According to r²SCAN-D4/SMD//B3LYP-D4, Si–N bond cleavage in SiF3-N(SiH3)2 (a silicon nitride cluster model) by OH⁻ with N(CH3)4⁺ in aqueous solution (explicit solvation by 3 extra waters, 1 molar etchant in preassociated form, associative channel, distinct from the lowest channel identified) (remark: this method missed its lab check; rough, as a constrained structure stands in for a saddle; ωB97M-V's Si-N barriers are far below those from measured etch rates) has a Gibbs free energy barrier at 25 °C (largest rise from the reactants or any preceding minimum) of 71.7 kJ mol⁻¹.

According to ωB97M-V/C-PCM//B3LYP-D4, Si–O bond cleavage in SiF3-OSiH3 (a cluster model of SiO2) by F⁻ in aqueous solution (3 extra explicit H2O, [etchant] = 1 M, associative alternative to the lowest pathway found) (remark: this method missed its lab check; rough, as a constrained structure stands in for a saddle) has a Gibbs free energy barrier at 25 °C (largest rise from the reactants or any preceding minimum) of 43.2 kJ mol⁻¹.

At the r²SCAN-D4/SMD//B3LYP-D4 level, Si–O bond cleavage in Si(OSiH3)2(OH)-OSiH3 (a cluster model of SiO2) by F⁻ in aqueous solution (plus 3 explicit H2O, etchant conc. 1 M, proceeding associatively) (remark: this method missed its lab check) shows a Gibbs free energy barrier at 25 °C (largest rise from the reactants or any preceding minimum) of 64.8 kJ mol⁻¹ and a log10(k_Eyring/s⁻¹) per bond at 25 °C with 1 mol/L etchant of 1.4.

According to ωB97M-V/C-PCM//B3LYP-D4, the cleavage by aqueous HF of the Si–N bond of Si(NH2)2-NH in cyclic Si(NH2)2NH(SiH2NH)3, a cluster model for silicon nitride (plus 3 explicit H2O, etchant conc. 1 M, proceeding associatively) (remark: this method missed its lab check; probably overstates the barrier, as another protonated group would leave first; ωB97M-V's Si-N barriers are far below those from measured etch rates) has a Gibbs free energy barrier at 25 °C (largest rise from the reactants or any preceding minimum) of 58.8 kJ mol⁻¹ and a log10(k_Eyring/s⁻¹) per bond at 25 °C with 1 mol/L etchant of 2.5.

According to r²SCAN-D4/SMD//B3LYP-D4, HCl attack on a GeCl3-OGeH3 cluster representing GeO2 with Ge–O bond rupture in aqueous medium (1 M pre-complexed etchant, +3 explicit H2O, associative route) (remark: this method missed its lab check) has a Gibbs free energy barrier at 25 °C (largest rise from the reactants or any preceding minimum) of 62.8 kJ mol⁻¹ and a base-10 logarithm of the per-bond Eyring rate in s⁻¹ at 25 °C and a pre-associated etchant concentration of 1 mol L⁻¹ of 1.8.

At the ωB97M-V/SMD//B3LYP-D4 level, Si-N bond scission by aqueous H3PO4 in SiF3-NH2 (a model cluster for Si3N4) (3 extra explicit H2O, [etchant] = 1 M, associative alternative to the lowest pathway found) (remark: this method missed its lab check; rough, as a constrained structure stands in for a saddle; ωB97M-V's Si-N barriers are far below those from measured etch rates) shows a Gibbs free energy barrier at 25 °C (largest rise from the reactants or any preceding minimum) of 81.8 kJ mol⁻¹.

At the PBE0-D3(BJ)/SMD//B3LYP-D4 level, the rupture of the Si–N linkage upon HF2⁻ attack on Si(NHSiH3)2(OH)–NHSiH3 (a molecular model of silicon nitride) in aqueous media (plus 3 explicit H2O, etchant conc. 1 M, proceeding associatively) (remark: this method missed its lab check; ωB97M-V's Si-N barriers are far below those from measured etch rates) shows a Gibbs free energy barrier at 25 °C (largest rise from the reactants or any preceding minimum) of 59.3 kJ mol⁻¹ and a log10(k_Eyring/s⁻¹) per bond at 25 °C with 1 mol/L etchant of 2.4.

According to ωB97M-V/C-PCM//B3LYP-D4, H3PO4 attack on a SiF3-OSi(OH)F2 cluster representing SiO2 with Si–O bond rupture in aqueous medium (plus 3 explicit H2O, etchant conc. 1 M, proceeding associatively) (remark: this method missed its lab check) has a Gibbs free energy barrier at 25 °C (largest rise from the reactants or any preceding minimum) of 51.6 kJ mol⁻¹ and a log10(k_Eyring/s⁻¹) per bond at 25 °C with 1 mol/L etchant of 3.8.

At the LC-ωPBE-D3(BJ)/SMD//B3LYP-D4 level, Ge–O bond cleavage in Ge(OH)3-OGe(OH)3 (a cluster model of GeO2) by H2PO4⁻ in aqueous solution (3 extra explicit H2O, [etchant] = 1 M, associative alternative to the lowest pathway found) (remark: this method missed its lab check) shows a Gibbs free energy barrier at 25 °C (largest rise from the reactants or any preceding minimum) of 40.6 kJ mol⁻¹.

According to r²SCAN-D4/SMD//B3LYP-D4, the aqueous cleavage of the Hf-O bond of Hf(OH)3-OSi(OH)3 (a cluster model of a silicate of Hf) by water (hydrolyzed in pure water, 3 more waters included explicitly) (remark: this method missed its lab check; the metal has fewer neighbors than in many solids, so may react far more easily than its film; the metal may hold too few waters; ωB97M-V's barriers on metals are below measured ones; forms with a further bridge, which can be much lower, were left out) has a Gibbs free energy barrier at 25 °C (largest rise from the reactants or any preceding minimum) of 44.5 kJ mol⁻¹ and a lg(k/s⁻¹) per bond from Eyring theory in pure H2O at 25 °C of 5.0.

At the ωB97M-V/SMD//B3LYP-D4 level, the aqueous-phase peroxyacetic acid oxidation of the Si-H bond in a Si(GeH3)F2-H cluster representing SiGe (3 additional explicit water molecules, 1 M etchant, stepwise oxidation) (remark: this method missed its lab check) shows a Gibbs free energy barrier at 25 °C (largest rise from the reactants or any preceding minimum) of 75.5 kJ mol⁻¹, a log10(k_Eyring/s⁻¹) per bond at 25 °C with 1 mol/L etchant of -0.4 and a log_10 of the per-bond second-order Eyring rate constant (M⁻¹ s⁻¹) at 25 °C in the dilute limit of -0.4.

According to r²SCAN-D4/SMD//B3LYP-D4, the aqueous cleavage of the Ge-S bond of Ge(OH)3-SGeH3 (a cluster model of sulfur-passivated germanium) by acid hydrolysis with H3O⁺ (3 extra explicit H2O, [etchant] = 1 M, associative alternative to the lowest pathway found) (remark: this method missed its lab check; probably too high, as the hydronium must stay beside the bond) has a Gibbs free energy barrier at 25 °C (largest rise from the reactants or any preceding minimum) of 88.6 kJ mol⁻¹.

According to ωB97M-V/C-PCM//B3LYP-D4, the aqueous cleavage of the Si-O bond of Si(OSiH3)(OH)2-OSiH3 (a cluster model of SiO2) by NH3 (3 further explicit waters, etchant at 1 mol/L, associative path) (remark: this method missed its lab check) has a Gibbs free energy barrier at 25 °C (largest rise from the reactants or any preceding minimum) of 130.6 kJ mol⁻¹ and a log10(k_Eyring/s⁻¹) per bond at 25 °C with 1 mol/L etchant of -10.1.

At the r²SCAN-D4/SMD//B3LYP-D4 level, Si-H bond oxidation by ClO⁻ in water (Si cluster model Si(SiH3)3-H) (3 additional explicit water molecules, 1 M etchant, stepwise oxidation) (remark: this method missed its lab check) shows a Gibbs free energy barrier at 25 °C (largest rise from the reactants or any preceding minimum) of 60.0 kJ mol⁻¹ and a log10(k_Eyring/s⁻¹) per bond at 25 °C with 1 mol/L etchant of 2.3.

According to ωB97M-V/C-PCM//B3LYP-D4, the Ge(GeH3)2(OH)-SiH3 + HO2⁻ reaction in aqueous solution (Ge–Si bond oxidation, SiGe cluster model) (3 additional explicit water molecules, 1 M etchant, stepwise oxidation) (remark: this method missed its lab check; a lower path may exist; ωB97M-V's barriers for Ge and SiGe are far above those from measured etch rates) has a Gibbs free energy barrier at 25 °C (largest rise from the reactants or any preceding minimum) of 30.6 kJ mol⁻¹ and a log10(k_Eyring/s⁻¹) per bond at 25 °C with 1 mol/L etchant of 7.4.

At the PBE0-D3(BJ)/SMD//B3LYP-D4 level, the cleavage of the Ge–O bond by H3PO4 in water for the Ge(OH)3-OSi(OH)3 cluster model of oxidized SiGe (3 extra explicit H2O, [etchant] = 1 M, associative alternative to the lowest pathway found) (remark: this method missed its lab check) shows a Gibbs free energy barrier at 25 °C (largest rise from the reactants or any preceding minimum) of 41.4 kJ mol⁻¹.

At the LC-ωPBE-D3(BJ)/SMD//B3LYP-D4 level, the hafnium silicate model compound Si(OH)3-OHf(OH)3 undergoing neutral Si–O hydrolysis in aqueous medium (model with 3 extra explicit waters, reacting associatively in pure water) (remark: this method missed its lab check; the metal has fewer neighbors than in many solids, so may react far more easily than its film; the metal may hold too few waters; forms with a further bridge, which can be much lower, were left out) shows a Gibbs free energy barrier at 25 °C (largest rise from the reactants or any preceding minimum) of 72.1 kJ mol⁻¹ and a lg(k/s⁻¹) per bond from Eyring theory in pure H2O at 25 °C of 0.2.

At the r²SCAN-D4/SMD//B3LYP-D4 level, rupture of the silicon–carbon bond of the low-k organosilicate model compound SiF3-CH3 by the HF2⁻ anion in an aqueous medium (plus 4 explicit H2O, etchant conc. 1 M, proceeding associatively) (remark: this method missed its lab check) shows a Gibbs free energy barrier at 25 °C (largest rise from the reactants or any preceding minimum) of 94.3 kJ mol⁻¹ and a log10(k_Eyring/s⁻¹) per bond at 25 °C with 1 mol/L etchant of -3.7.

According to r²SCAN-D4/SMD//B3LYP-D4, the aqueous cleavage of the Si-N bond of Si(NHSiH3)2F-NHSiH3 (a cluster model of silicon nitride) by H2O2 (keeping its O-O bond) (plus 3 explicit H2O, etchant conc. 1 M, proceeding associatively) (remark: this method missed its lab check; ωB97M-V's Si-N barriers are far below those from measured etch rates) has a Gibbs free energy barrier at 25 °C (largest rise from the reactants or any preceding minimum) of 51.7 kJ mol⁻¹ and a log10(k_Eyring/s⁻¹) per bond at 25 °C with 1 mol/L etchant of 3.7.

At the PBE0-D3(BJ)/SMD//B3LYP-D4 level, the aqueous cleavage of the Si-O bond of SiF2-O in the ring SiF2O(SiH2O)2 (a cluster model of strained SiO2) by F⁻ (plus 3 explicit H2O, etchant conc. 1 M, proceeding associatively) (remark: this method missed its lab check) shows a Gibbs free energy barrier at 25 °C (largest rise from the reactants or any preceding minimum) of 33.2 kJ mol⁻¹ and a log10(k_Eyring/s⁻¹) per bond at 25 °C with 1 mol/L etchant of 7.0.

According to ωB97M-V/C-PCM//B3LYP-D4, the aqueous cleavage of the Ge-F bond of [GeF5-F]²⁻ by water (helped by HF) (3 further explicit waters, etchant at 1 mol/L, dissociative path) (remark: this method missed its lab check; continuum solvation is poor at so high a charge) has a Gibbs free energy barrier at 25 °C (largest rise from the reactants or any preceding minimum) of 88.3 kJ mol⁻¹ and a log10(k_Eyring/s⁻¹) per bond at 25 °C with 1 mol/L etchant of -2.7.

At the LC-ωPBE-D3(BJ)/SMD//B3LYP-D4 level, HF/AcOH-induced Si–O scission in Si(OH)3-OSiH3 (a cluster mimicking SiO2) in aqueous medium (1 M pre-complexed etchant, +3 explicit H2O, associative route) (remark: this method missed its lab check) shows a Gibbs free energy barrier at 25 °C (largest rise from the reactants or any preceding minimum) of 49.0 kJ mol⁻¹ and a base-10 logarithm of the per-bond Eyring rate in s⁻¹ at 25 °C and a pre-associated etchant concentration of 1 mol L⁻¹ of 4.2.

According to LC-ωPBE-D3(BJ)/SMD//B3LYP-D4, aqueous Si–F bond cleavage in SiH3-F by H2O with the assistance of HF (3 extra explicit H2O, [etchant] = 1 M, associative alternative to the lowest pathway found) (remark: this method missed its lab check) has a Gibbs free energy barrier at 25 °C (largest rise from the reactants or any preceding minimum) of 64.4 kJ mol⁻¹.

According to r²SCAN-D4/SMD//B3LYP-D4, the aqueous oxidation of the Ge-Si bond of Ge(OH)3-SiH3 (a cluster model of SiGe) by peracetic acid (3 further explicit waters, etchant at 1 mol/L, an alternative to the lowest path found, one-step oxidation) (remark: this method missed its lab check; ωB97M-V's barriers for Ge and SiGe are far above those from measured etch rates) has a Gibbs free energy barrier at 25 °C (largest rise from the reactants or any preceding minimum) of 70.5 kJ mol⁻¹.

According to PBE0-D3(BJ)/SMD//B3LYP-D4, the Ti(OH)3-NHTi(OH)3 + H3O⁺ acid hydrolysis reaction (aq, Ti–N cleavage, cluster model of oxidized Ti nitride surface) (hydrolysis in 1 M etchant with 3 extra explicit solvent waters) (remark: this method missed its lab check; the metal has fewer neighbors than in many solids, so may react far more easily than its film; the metal may hold too few waters; ωB97M-V's barriers on metals are below measured ones; forms with a further bridge, which can be much lower, were left out) has a Gibbs free energy barrier at 25 °C (largest rise from the reactants or any preceding minimum) of 28.0 kJ mol⁻¹ and a log10(k_Eyring/s⁻¹) per bond at 25 °C with 1 mol/L etchant of 7.9.

According to ωB97M-V/SMD//B3LYP-D4, Si–N bond cleavage in Si(OH)3-NHCH3 (a cluster model of SiCN) by F⁻ in aqueous solution (3 extra explicit H2O, [etchant] = 1 M, associative alternative to the lowest pathway found) (remark: this method missed its lab check; ωB97M-V's Si-N barriers are far below those from measured etch rates) has a Gibbs free energy barrier at 25 °C (largest rise from the reactants or any preceding minimum) of 52.3 kJ mol⁻¹.

At the PBE0-D3(BJ)/SMD//B3LYP-D4 level, the aqueous cleavage of the Sn-O bond of Sn(CH3)(OH)2-OSn(OH)2CH3 (a cluster model of a tin-oxo resist) by HF2⁻ (3 extra explicit H2O, [etchant] = 1 M, incoming ligand coordinates to the metal first) (remark: this method missed its lab check; the metal has fewer neighbors than in many solids, so may react far more easily than its film; the metal may hold too few waters; ωB97M-V's barriers on metals are below measured ones; forms with a further bridge, which can be much lower, were left out) shows a Gibbs free energy barrier at 25 °C (largest rise from the reactants or any preceding minimum) of 28.0 kJ mol⁻¹ and a log10(k_Eyring/s⁻¹) per bond at 25 °C with 1 mol/L etchant of 7.9.

According to PBE0-D3(BJ)/SMD//B3LYP-D4, the aqueous oxidation of the Si-Si bond of Si(SiH3)2(OH)-SiH3 (a cluster model of silicon) by H2O2 with H3O⁺ (+3 explicit H2O, [preassociated etchant] = 1 M, one-step oxidation) (remark: this method missed its lab check) has a Gibbs free energy barrier at 25 °C (largest rise from the reactants or any preceding minimum) of 102.1 kJ mol⁻¹ and a base-10 logarithm of the per-bond Eyring rate in s⁻¹ at 25 °C and a pre-associated etchant concentration of 1 mol L⁻¹ of -5.1.

According to ωB97M-V/SMD//B3LYP-D4, the aqueous cleavage of the B-O bond of [B(OH)F2-OSiH3]⁻ (a cluster model of borosilicate glass) by HF (3 extra explicit H2O, [etchant] = 1 M, dissociative mechanism) (remark: this method missed its lab check; rough, as its top isn't a saddle) has a Gibbs free energy barrier at 25 °C (largest rise from the reactants or any preceding minimum) of 73.4 kJ mol⁻¹, a log10(k_Eyring/s⁻¹) per bond at 25 °C with 1 mol/L etchant of -0.1 and a log_10 of the per-bond second-order Eyring rate constant (M⁻¹ s⁻¹) at 25 °C in the dilute limit of -0.1.

At the ωB97M-V/SMD//B3LYP-D4 level, the aqueous cleavage of the Si-C bond of Si(OH)F2-CH2SiH3 (a cluster model of SiC or SiCO) by water (3 further explicit waters, in pure water, an alternative to the lowest path found, associative path) (remark: this method missed its lab check) shows a Gibbs free energy barrier at 25 °C (largest rise from the reactants or any preceding minimum) of 162.4 kJ mol⁻¹.

According to ωB97M-V/C-PCM//B3LYP-D4, the aqueous cleavage of the Si-N bond of Si(NHSiH3)2(OH)-NHSiH3 (a cluster model of silicon nitride) by water (helped by H2SO4) (3 further explicit waters, etchant at 1 mol/L, its parts already together, an alternative to the lowest path found, associative path) (remark: this method missed its lab check; ωB97M-V's Si-N barriers are far below those from measured etch rates) has a Gibbs free energy barrier at 25 °C (largest rise from the reactants or any preceding minimum) of 29.4 kJ mol⁻¹.

According to ωB97M-V/SMD//B3LYP-D4, the aqueous cleavage of the Si-O bond of Si(CH3)3-OSiH3 (a cluster model of a low-k organosilicate) by HO2⁻ (keeping its O-O bond) (plus 3 explicit H2O, etchant conc. 1 M, proceeding associatively) (remark: this method missed its lab check) has a Gibbs free energy barrier at 25 °C (largest rise from the reactants or any preceding minimum) of 59.2 kJ mol⁻¹, a log10(k_Eyring/s⁻¹) per bond at 25 °C with 1 mol/L etchant of 2.4 and a log_10 of the per-bond second-order Eyring rate constant (M⁻¹ s⁻¹) at 25 °C in the dilute limit of 2.4.